Calculated properties

| Crystal | Space group | Method | Crystallographic density Dx [g/cm^3] | Average nearest-neighbour interatomic distance [Å] | a [Å] | b-axis length [Å] | c [Å] | Mean bond length at the S site for 4-fold coordination [Å] |
|---|---|---|---|---|---|---|---|---|
| Mg₃ZnSeS₃ | No. 25 | DFT (r2SCAN) | 2.862 | 2.411 | 4.010 | 7.986 | 5.678 | 2.436 |